Calculated properties

BaRaSe2 (P4/mmm), superlattice period 1 + 1; r²SCAN; static dielectric constant 13
CsKAuP (P2_1/m), at 1 gigapascals; r²SCAN (remark: doubtful); static dielectric constant 11
tin carbide (SnC) (P3m1), +1.6% isotropic strain within the (0001) plane; r²SCAN (remark: doubtful); static dielectric constant 14
SrInGaSe4 (I222); r²SCAN; static dielectric constant 12
Cs2SnTeO6 (R3); PBEsol; static dielectric constant 8
thallium hexafluoroarsenate (TlAsF6) (R-3); r²SCAN; static dielectric constant 9
ordered ZnTe0.5Se0.5 (Cm); PBEsol (remark: doubtful); static dielectric constant 10
Ca4PCl5 (C2/m), uniaxial strain ε = -1% along [100]; PBEsol; static dielectric constant 8
Zn3AsCl2I (Pm); r²SCAN; static dielectric constant 9
MgGeP2O8 (C2/m); PBEsol; static dielectric constant 9
BeZn4S5 (I-4m2), -1.2% isotropic strain within the (001) plane; PBEsol; static dielectric constant 9
KCuSe (Cmcm), lattice fixed to that of KCuS; PBEsol; static dielectric constant 7
Rb2LiIrBr6 (P-3m1); r²SCAN; static dielectric constant 8
cesium arsenate (Cs3AsO4) (P6_3), lattice fixed to that of Tl3AsO4; PBEsol; static dielectric constant 7
BeZn2S3 (Imm2); PBEsol; static dielectric constant 9
BaCdOSe (P6_3mc); LDA; static dielectric constant 11
Cd2PAt (I-42d); r²SCAN (remark: doubtful); static dielectric constant 13
Sr6Bi3I2Br (C2/m); PBEsol (remark: doubtful); static dielectric constant 16
Cs2KNb3O9 (P3m1); PBEsol; static dielectric constant 18
hafnium germanate (HfGeO4) (I4_1/a), uniaxial strain ε = -1.2% along [100]; r²SCAN; static dielectric constant 16
PbLa2SnO6 (R3); PBEsol; static dielectric constant 22
lithium thioindate (LiInS2) (R-3m); PBEsol; static dielectric constant 23
lithium hexafluorosilicate (Li2SiF6) (P-31m); PBEsol; static dielectric constant 8
FrHO (Cmc2_1); r²SCAN; static dielectric constant 13
Ba5Se4Te (I4/m); PBEsol; static dielectric constant 14
FrScSe2 (R-3m); r2SCAN+D3(BJ)-ATM; static dielectric constant 14
beryllium peroxide (BeO2) (Pa-3); LDA; static dielectric constant 13
SrNiSeO6 (P312), at 2 gigapascals; LDA (remark: doubtful); static dielectric constant 11
NaSrCaInBr6 (R3), lattice fixed to that of NaCaCdInBr6; r²SCAN; static dielectric constant 8
Sr2PdPtH8 (C2/m); PBEsol; static dielectric constant 12
Cd6HfO8 (Fm-3m); r2SCAN+D3(BJ) (remark: doubtful); static dielectric constant 15
SrPdO3 (C2/m), -1% isotropic strain within the (010) plane; r²SCAN; static dielectric constant 16